Q: What does LAK on r2SCAN geometries give for a Zn atom (bonded to 4 O; 3.31 Å from the defect) at interstitial H (charge -1; as H on metal; nearest metals Zn at 1.6 Å, Zn at 1.7 Å, Ga at 3.0 Å, In at 3.1 Å and Zn at 3.1 Å) in amorphous InGaZnO4 of low density (5.24 g/cm³) (remark: such values missed their lab check; a learned potential made the glass; usually not the lowest form at this charge; includes a lasting rearrangement of the glass)?
A: The ⁶⁷Zn C_Q is -12.1 MHz.

Task: estimate the HSE06 on r2SCAN geometries result for a Zn atom (bonded to 3 O; 3.47 Å from the defect) at an O vacancy (charge 0; the missing O was bonded to 1 In, 1 Ga and 2 Zn; nearest metals In at 1.5 Å, Zn at 2.2 Å, Zn at 2.3 Å, Ga at 2.7 Å and Zn at 3.5 Å) in amorphous In-Ga-Zn oxide (In:Ga:Zn = 1:1:2) (remark: such values missed their lab check; a learned potential made the glass).
Answer: ⁶⁷Zn C_Q 51.0 MHz

Q: What does HSE06 on r2SCAN geometries give for a Zn atom (bonded to 4 O; 3.35 Å from the defect) at an O vacancy (charge +2; the missing O was bonded to 3 In; nearest metals In at 2.3 Å, In at 2.5 Å, In at 3.0 Å, In at 3.2 Å and In at 3.3 Å) in amorphous In-Ga-Zn oxide (In:Ga:Zn = 5:1:6) (remark: such values missed their lab check; a learned potential made the glass; includes a lasting rearrangement of the glass)?
A: The ⁶⁷Zn C_Q is 20.3 MHz.

Task: estimate the r2SCAN result for a Zn atom (bonded to 3 O and 1 H; to 4 O without the defect; 1.71 Å from the defect) at an O vacancy holding two H (charge 0; as two H on metals; the missing O was bonded to 1 In and 3 Zn; nearest metals Zn at 1.9 Å, Zn at 2.1 Å, Zn at 2.3 Å, In at 2.6 Å and Zn at 3.1 Å) in a-In–Ga–Zn–O with cation ratio In:Ga:Zn = 1:1:4 (remark: such values missed their lab check; a learned potential made the glass).
Answer: ⁶⁷Zn C_Q -11.2 MHz and η (EFG) 0.64

Q: What does LAK on r2SCAN geometries give for a Zn atom (bonded to 3 O; to 4 O without the defect; 1.36 Å from the defect) at an O vacancy holding one H (charge -1; as H on metal; the missing O was bonded to 1 Ga and 3 Zn; nearest metals Zn at 1.4 Å, Zn at 1.4 Å, Zn at 1.6 Å, Zn at 3.4 Å and Zn at 3.4 Å) in amorphous In-Ga-Zn oxide (In:Ga:Zn = 1:3:6) (remark: such values missed their lab check; a learned potential made the glass; metals trap two of the electrons, and in HSE06 such forms are almost never as stable as charge +1)?
A: The ⁶⁷Zn C_Q is 13.3 MHz.